{"compound": "NbW2S3Se3", "space_group": "P3m1", "method": "HSE03", "average DOS within approximately ±0.4 eV of the Fermi level [states/eV per atom]": 0.233}
{"compound": "hexagonal Sc₅Sn₃", "space_group": "P6₃/mcm", "system": "neutral point defect Va_Sn, 32-atom supercell", "method": "DFT-PBEsol", "average DOS within approximately ±0.4 eV of the Fermi level [states/eV per atom]": 0.886}
{"compound": "TiSnTaS6", "space_group": "Cm", "method": "r²SCAN-L", "average DOS within approximately ±0.4 eV of the Fermi level [states/eV per atom]": 0.345}
{"compound": "trigonal PtPbAsO₆", "space_group": "P312", "method": "optB88-vdW", "average DOS within approximately ±0.4 eV of the Fermi level [states/eV per atom]": 0.399}
{"compound": "orthorhombic Ir₂Si", "space_group": "Pnma", "method": "DFT-HSE06", "average DOS within approximately ±0.4 eV of the Fermi level [states/eV per atom]": 0.325}
{"compound": "Sr2PdSn3", "space_group": "Fmmm", "system": "Eu substituting for Sr (next to 2 Pd and 10 Sn), 25% Eu", "method": "DFT-HSE06", "average DOS within approximately ±0.4 eV of the Fermi level [states/eV per atom]": 0.374, "spin polarisation of the electronic states near the Fermi level [%]": -0.32, "total spin moment per cell [μ_B]": 7.123, "maximum spin magnetic moment on a single atom [μ_B]": 7.016}
{"compound": "RuCo4Si5", "space_group": "Cmmm", "method": "DFT-r2SCAN", "average DOS within approximately ±0.4 eV of the Fermi level [states/eV per atom]": 0.327, "spin polarisation of the electronic states near the Fermi level [%]": -9.80, "maximum spin magnetic moment on a single atom [μ_B]": 0.970}
{"compound": "tetragonal Sc₂RuPd", "space_group": "P4/mmm", "method": "GAM", "average DOS within approximately ±0.4 eV of the Fermi level [states/eV per atom]": 0.416}
{"compound": "rhombohedral In₂Ga₂STe₃", "space_group": "R3m", "system": "neutral point defect Ga_Te (next to 6 Ga), 32-atom supercell", "method": "DFT-HSE06", "average DOS within approximately ±0.4 eV of the Fermi level [states/eV per atom]": 0.306}
{"compound": "tetragonal Y₂AgGe₂", "space_group": "P4/mbm", "system": "point defect Al_Ge, substitution level 1/12", "method": "HISS", "average DOS within approximately ±0.4 eV of the Fermi level [states/eV per atom]": 0.361}
{"compound": "AlB2-type TaB2", "space_group": "P6/mmm", "method": "HSEsol", "average DOS within approximately ±0.4 eV of the Fermi level [states/eV per atom]": 0.262}
{"compound": "HfZr3Ti4N8", "space_group": "R3m", "method": "MS-B86bl", "average DOS within approximately ±0.4 eV of the Fermi level [states/eV per atom]": 0.372}
{"compound": "monoclinic MgTi₅Ni₆", "space_group": "C2/m", "system": "point defect Hf_Ti (site 2 of 3), substitution level 1/10", "method": "DFT-PBEsol", "average DOS within approximately ±0.4 eV of the Fermi level [states/eV per atom]": 1.013}
{"compound": "tetragonal Fe₂Ir₉Rh", "space_group": "P4/mmm", "method": "r²SCAN+rVV10", "average DOS within approximately ±0.4 eV of the Fermi level [states/eV per atom]": 0.925, "spin polarisation of the electronic states near the Fermi level [%]": 11.76, "maximum spin magnetic moment on a single atom [μ_B]": 3.169}
{"compound": "orthorhombic Ta₂Ni₂GeSi", "space_group": "Pmc2₁", "system": "point defect Al_Si, substitution level 1/4", "method": "r²SCAN+SOC", "average DOS within approximately ±0.4 eV of the Fermi level [states/eV per atom]": 0.564}
{"compound": "orthorhombic Hf₆Fe₅Ni", "space_group": "Immm", "system": "neutral point defect Va_Fe (site 2 of 3), 24-atom supercell", "method": "HSEsol", "average DOS within approximately ±0.4 eV of the Fermi level [states/eV per atom]": 0.389}
{"compound": "A15 V₃Ge", "space_group": "Pm3̄n", "system": "point defect As_Ge, substitution level 1/8", "method": "HSE12s", "average DOS within approximately ±0.4 eV of the Fermi level [states/eV per atom]": 0.837}
{"compound": "tetragonal Pd₉Ni₂Au", "space_group": "P4/mmm", "method": "DFT-PBEsol", "average DOS within approximately ±0.4 eV of the Fermi level [states/eV per atom]": 1.488, "spin polarisation of the electronic states near the Fermi level [%]": -33.46, "maximum spin magnetic moment on a single atom [μ_B]": 0.860}
{"compound": "orthorhombic YbAgIn₂", "space_group": "Cmcm", "method": "r²SCAN+SOC", "average DOS within approximately ±0.4 eV of the Fermi level [states/eV per atom]": 2.666}
{"compound": "Pt3Bi2Se2", "space_group": "I213", "method": "r²SCAN+SOC", "average DOS within approximately ±0.4 eV of the Fermi level [states/eV per atom]": 0.290}
{"compound": "monoclinic Sc₃Cu₆Ga₅", "space_group": "C2/m", "system": "neutral point defect Va_Ga (5-fold site), 28-atom supercell", "method": "DFT (LDA)", "average DOS within approximately ±0.4 eV of the Fermi level [states/eV per atom]": 0.522}
{"compound": "monoclinic ZrTiAu₆", "space_group": "C2/m", "system": "neutral point defect Va_Au (next to 8 Au, 3 Ti and 1 Zr), 32-atom supercell", "method": "DFT-HSE06", "average DOS within approximately ±0.4 eV of the Fermi level [states/eV per atom]": 0.492}
{"compound": "TaFe", "space_group": "Pm-3m", "system": "V substituting for Ta, 1 in 16", "method": "TM", "average DOS within approximately ±0.4 eV of the Fermi level [states/eV per atom]": 0.791, "spin polarisation of the electronic states near the Fermi level [%]": 60.52, "total spin moment per cell [μ_B]": 14.92, "maximum spin magnetic moment on a single atom [μ_B]": 1.246}
{"compound": "tetragonal TiCuAl₆", "space_group": "P4/mmm", "method": "AM05", "average DOS within approximately ±0.4 eV of the Fermi level [states/eV per atom]": 0.514}